With HSE06 hybrid DFT, we obtain for LaZrSbO6 (space group P312) an a-axis lattice constant of 5.401 Å and a c lattice constant of 5.146 Å.